[MACE-MPA-0 (machine-learned potential)] Bi5SbSeTe8, two-dimensional (2D) nanosheet, -0.75% uniaxial strain along the shortest lattice vector: energy relative to the unstrained structure = 0.280 meV atom⁻¹, uniaxial stress (tension positive) = -0.350 N/m